Computed values

We ran RPBE at r2SCAN's lattice on a N interstitial (N$_\text{i}$) in monoclinic HfO$_{2}$ in P2$_{1}$/c (charge +3, C1 symmetry) and found that its mean distance from N to 2 O neighbours (for the defect's N) is 1.289 Å.